Calculated properties

vdW-DF2 predicts that the (001) surface of HfZrO4 [P21/c] (10.7 Å film) has an E_vac − E_CBM of 3.3 eV.